Calculations on CoAg (11-20) [P-6m2] (8.0 Å slab) with PBEsol yield a density of states within about 0.2 eV of the Fermi level of 1.105 states/eV per atom, a spin polarisation near the Fermi level of -64.02 % and a largest spin moment on one atom of 1.848 μB.
With PBEsol, we obtain for CaCo2As2 (101) [I4/mmm] (11.0 Å slab) a density of states within about 0.2 eV of the Fermi level of 0.707 states/eV per atom, a spin polarisation near the Fermi level of 8.86 % and a largest spin moment on one atom of 0.222 μB.
Calculations on the (11-20) surface of PbSiGe2 [R3m] (8.3 Å film) with PBEsol (remark: doubtful) yield a density of states within about 0.2 eV of the Fermi level of 0.221 states/eV per atom.
With PBE, we obtain for RhPt (110) [P4/mmm] (7.7 Å slab) a density of states within about 0.2 eV of the Fermi level of 1.608 states/eV per atom.
Calculations on a film, in (11-20) orientation, of titanium (Ti) (thickness ≈ 7 Å) with PBE (remark: doubtful) yield a density of states within about 0.2 eV of the Fermi level of 1.064 states/eV per atom.
Calculations on the (110) surface of Fe3NiB2 [Fmm2] (3.5 Å film) with PBE yield a density of states within about 0.2 eV of the Fermi level of 0.659 states/eV per atom, a spin polarisation near the Fermi level of -33.88 % and a largest spin moment on one atom of 2.451 μB.
With PBE, we obtain for a film, in (0001) orientation, of AgMg3 (thickness ≈ 12 Å) (remark: doubtful) a density of states within about 0.2 eV of the Fermi level of 0.399 states/eV per atom.
With PBEsol, we obtain for ZrWC2 (11-20) [P-6m2] (9.3 Å slab) a density of states within about 0.2 eV of the Fermi level of 0.539 states/eV per atom.
Calculations on W3GeSi5 (010) [Cm] (4.6 Å slab) with PBE yield a density of states within about 0.2 eV of the Fermi level of 0.447 states/eV per atom.
With PBEsol+D3(BJ), we obtain for LaI2 [I4/mmm] a density of states within about 0.2 eV of the Fermi level of 0.396 states/eV per atom and a mean Fermi velocity of 4.429 10⁵ m/s.
Calculations on the (100) surface of Ti3MoN2 [Imm2] (8.3 Å film) with PBEsol yield a density of states within about 0.2 eV of the Fermi level of 0.753 states/eV per atom.
Calculations on Ta2NbGe6 (001) [C222] (6.8 Å slab) with PBEsol yield a density of states within about 0.2 eV of the Fermi level of 0.953 states/eV per atom.
Calculations on PdNiGeSi [Pmn21] with LDA yield a density of states within about 0.2 eV of the Fermi level of 0.257 states/eV per atom.
Calculations on LaPd2Ge2 [I4/mmm] with PBEsol+SOC yield a density of states within about 0.2 eV of the Fermi level of 0.572 states/eV per atom.
With PBEsol, we obtain for ZrCrCN [P3m1] a density of states within about 0.2 eV of the Fermi level of 0.766 states/eV per atom, a mean Fermi velocity of 2.354 10⁵ m/s, a spin polarisation near the Fermi level of 60.99 % and a largest spin moment on one atom of 1.397 μB.
With AM05, we obtain for ordered Ga0.4Al0.6 [Immm] a density of states within about 0.2 eV of the Fermi level of 0.392 states/eV per atom.
Calculations on an atomically thin sheet of MnTiSe3 [R3m] (number of layers: 2) with rev-vdW-DF2 (remark: not the ground state) yield a density of states within about 0.2 eV of the Fermi level of 0.656 states/eV per atom, a spin polarisation near the Fermi level of 49.10 % and a largest spin moment on one atom of 3.891 μB.
With PBE, we obtain for the (110) surface of CoRh [P4/mmm] (7.5 Å film) a density of states within about 0.2 eV of the Fermi level of 1.653 states/eV per atom, a spin polarisation near the Fermi level of -21.50 % and a largest spin moment on one atom of 1.863 μB.
With r2SCAN+D3(BJ), we obtain for Th2Cu (101) [I4/mcm] (4.4 Å slab) a density of states within about 0.2 eV of the Fermi level of 1.043 states/eV per atom.
With PBE, we obtain for the (010) facet of güggenite (MgCu2O3) (9.5 Å slab) a density of states within about 0.2 eV of the Fermi level of 0.421 states/eV per atom and a largest spin moment on one atom of 0.363 μB.
With r2SCAN, we obtain for GdPt3 [Pm-3m] a density of states within about 0.2 eV of the Fermi level of 0.642 states/eV per atom, a mean Fermi velocity of 4.276 10⁵ m/s, a spin polarisation near the Fermi level of 0.78 % and a largest spin moment on one atom of 7.005 μB.
Calculations on an atomically thin sheet of SnCuO2 [P4mm] (number of layers: 3) with PBE+D3(BJ) (remark: doubtful) yield a density of states within about 0.2 eV of the Fermi level of 0.383 states/eV per atom.
With PBE, we obtain for WMo2 [P-3m1] a density of states within about 0.2 eV of the Fermi level of 0.557 states/eV per atom and a mean Fermi velocity of 7.469 10⁵ m/s.
With PBE, we obtain for an atomically thin sheet of tantalum ditelluride (TaTe2) [P63/mmc] (1-layer slab) a density of states within about 0.2 eV of the Fermi level of 1.011 states/eV per atom.